At the PBEsol level, Cd1 I3 K1 (Pm-3m) (pressurized to 4 GPa) (remark: without LO-TO splitting) shows a highest-frequency Γ mode without LO–TO splitting of 175 cm^-1.